Simulation summary

Within r²SCAN, NiCrP$_{2}$ (Pmc2$_{1}$, No. 26) is found to have a DOS(E$_{F}$) of 0.31 per eV per atom. Within r²SCAN, magnesium nitrate (Pca2$_{1}$, No. 29) is found to have a m*$_{h}$,∥c of 41 m₀ and an effective mass of holes in the a direction of 46 m₀. Within r²SCAN, GdPd (Cmcm) is found to have an interband contribution to ε$_{2}$ at 3 eV of 9.6 and an interband contribution to ε$_{2}$ at 5 eV of 7.1. MgScB$_{4}$ (Immm, No. 71) was studied in r²SCAN, where its spectral reflectance R(λ) at 450 nm equals 41 %, its spectral reflectance R(λ) at 550 nm equals 41 %, its spectral reflectance R(λ) at 633 nm equals 47 % and its spectral reflectance R(λ) at 650 nm equals 47 %. NiSn2 (P-1) was studied in r²SCAN, where its calculated fundamental gap including spin–orbit effects equals 0.00 eV. Within r2SCAN shifted to the HSE06 gap, Na5Ho4Si4O16F (I-4) (remark: 4f levels left out) is found to have an energy at which direct absorption first reaches 1 per micrometre of 7.04 eV, a calculated E$_{onset}$ − E$_{g}$ of 0.34 eV, an energy at which direct absorption first reaches 10 per micrometre of 7.83 eV, a linear absorption coefficient (direct transitions, 589 nm) of 0.00 per μm and a photovoltaic efficiency limit of a 0.5 μm film from direct optical transitions of 0.0 %. Sn$_{2}$InLa$_{2}$ (P4/mbm, No. 127) was studied in r²SCAN, where its enthalpy of formation equals -0.79 eV/atom. NbZnO3F (C2/m) was studied in r²SCAN, where its bulk elastic modulus equals 137 GPa. AuGd (Cmcm, No. 63) was studied in r²SCAN, where its real dielectric function ε$_{1}$(633 nm) equals -7.9 and its imaginary part of the dielectric function at 633 nm equals 14. CoMgBi$_{2}$O$_{6}$ (P2$_{1}$/c, No. 14) was studied in r2SCAN+U, where its fractional change in magnetic moment per fractional change in volume equals 6.55 and its K equals 141 GPa. Within r2SCAN+rVV10, Gd(SH)2Br (P21/m) is found to have an enthalpy of formation of -1.23 eV/atom. C$_{9}$H$_{15}$N$_{3}$O (P-1, No. 2) was studied in r2SCAN+rVV10, where its N 2p electron count per atom (filled states) equals 3.5 and its centroid of the occupied N 2p PDOS (E$_{VBM}$ = 0) equals -4.53 eV.